Simulation summary

| Compound | Space group | Case | Functional | Result |
|---|---|---|---|---|
| hexagonal aluminium nitride (AlN) | P6₃mc | wurtzite structure, under a constant hydrostatic tension of 2 GPa, in shear on (0001) along [1-100], other stresses relaxed, stress and strain counted from the hydrostatic state | r2SCAN meta-GGA | shear stress based on instantaneous area at a shear strain γ of 21% 20.0 GPa; shear stress based on instantaneous area at a shear strain γ of 24.5% 21.5 GPa; shear stress based on instantaneous area at a shear strain γ of 28% 22.3 GPa; shear stress based on instantaneous area at a shear strain γ of 29.6% 22.4 GPa; shear stress based on instantaneous area at a shear strain γ of 31.5% 22.3 GPa; shear stress based on instantaneous area at a shear strain γ of 35% 19.8 GPa |
| Si | Fd-3m | under a constant hydrostatic tension of 2 GPa, in shear on (111) along [11-2], other stresses relaxed, stress and strain counted from the hydrostatic state | DFT (PBEsol) | shear stress based on instantaneous area at a shear strain γ of 21% 6.59 GPa; shear stress based on instantaneous area at a shear strain γ of 24.5% 6.86 GPa; shear stress based on instantaneous area at a shear strain γ of 28% 7.03 GPa; shear stress based on instantaneous area at a shear strain γ of 31.5% 6.93 GPa; shear stress based on instantaneous area at a shear strain γ of 35% 6.79 GPa |
| indium(III) phosphide (InP) | F4̄3m | periodically ordered alloy containing 1 C_In per 8 In lattice sites, neutral In7CP8 cell of symmetry F-43m, in shear on (111) along [11-2], other stresses relaxed | r2SCAN meta-GGA | shear stress based on instantaneous area at a shear strain γ of 21% 2.75 GPa; shear stress based on instantaneous area at a shear strain γ of 22.8% 2.68 GPa; shear stress based on instantaneous area at a shear strain γ of 24.5% 1.32 GPa |